Task: estimate the HSE06 result for Ti7Ge16OsO48 (#3).
Answer: computed band gap with spin-orbit coupling 1.96 eV, density 4.39 g/cm³ and energy above competing phases 39 meV/atom

Task: estimate the HSE06 result for MgNiIn4Al4F30 (P-1).
Answer: computed band gap with spin-orbit coupling 2.11 eV

Task: estimate the HSE06 result for Ga11In12Si2P23 (#156).
Answer: computed band gap with spin-orbit coupling 0.49 eV, density 4.37 g/cm³ and energy above competing phases 67 meV/atom

Q: What does r2SCANh give for SnCd15Ge16N32 (#1)?
A: The computed band gap with spin-orbit coupling is 0.93 eV, the density is 6.76 g/cm³ and the energy above competing phases is 30 meV/atom.

Q: What does HSE06 give for Al5Mg2Ba2LiN8 (#84)?
A: The computed band gap with spin-orbit coupling is 3.24 eV, the density is 4.30 g/cm³ and the energy above competing phases is 20 meV/atom.

Q: What does r2SCANh give for In15SnSi7O40P (#6)?
A: The computed band gap with spin-orbit coupling is 1.59 eV, the density is 4.90 g/cm³ and the energy above competing phases is 97 meV/atom.

Q: What does r2SCANh give for W3PoTe12O48 (P-1)?
A: The computed band gap with spin-orbit coupling is 2.68 eV, the density is 6.79 g/cm³ and the energy above competing phases is 36 meV/atom.

Q: What does HSE06 give for ZnCaBa4Se2O12 (#166)?
A: The computed band gap with spin-orbit coupling is 2.46 eV, the density is 6.34 g/cm³ and the energy above competing phases is 69 meV/atom.

Q: What does HSEsol give for ordered CsTaSiTe0.125S4.875 (#1)?
A: The computed band gap with spin-orbit coupling is 1.59 eV, the density is 4.12 g/cm³ and the energy above competing phases is 21 meV/atom.

Q: What does HSE06 give for ScIn7O12 (R-3)?
A: The computed band gap with spin-orbit coupling is 3.06 eV.

Q: What does HSE06 give for MoZr3Si4O16 (#25)?
A: The computed band gap with spin-orbit coupling is 2.40 eV.

Q: What does HSE06+D3 give for AuIn11Si12Se36 (P1)?
A: The computed band gap with spin-orbit coupling is 0.99 eV, the density is 5.45 g/cm³ and the energy above competing phases is 21 meV/atom.